First-principles data

crystal  symmetry  case  theory  remark  result
HgGeO3  C2/m  -  PBE  doubtful: it includes the strain energy of another functional's geometry  ΔHf -0.90 eV/atom
indium monobismuthide  Pmmn  -3% biaxial strain in the (001) plane  LDA  -  D(EF) 0.461 states/eV per atom
Ti3Co3GeSi2  P-6  -  PBE  -  a 6.094 Å; cell parameter along the c axis 3.699 Å; volumetric mass density 6.269 g/cm3; average nearest-neighbor distance 2.421 Å
MgZnSe2  Cm  +1.2% uniaxial strain along [001]  PBEsol  -  maximum first-shell Mg–neighbour separation r_max 2.595 Å; mean strain normal to the load axis -0.404 %
Ni3Co3MoTa  Pm  -1.5% biaxial strain in the (001) plane  PET-OMat-S (machine-learned potential)  -  strain energy Es 7.462 meV atom⁻¹; average in-plane stress (σxx + σyy)/2 (tensile > 0) -6.810 GPa
ReSSe  -  freestanding sheet  PBEsol  without LO-TO splitting  highest optical phonon frequency at Γ 376 cm⁻¹
Ge8SSe7  Pm  +2.4% biaxial strain in the (001) plane, other dimensions held  rev-vdW-DF2  -  average nearest-neighbor distance 2.556 Å; shortest S–X distance (X in the first shell) 2.444 Å; maximum first-shell S–neighbour separation r_max 2.511 Å
VSnS4  P2/m  on the lattice of VSnSe4  HSE06  -  calculated energy band gap 0.00 eV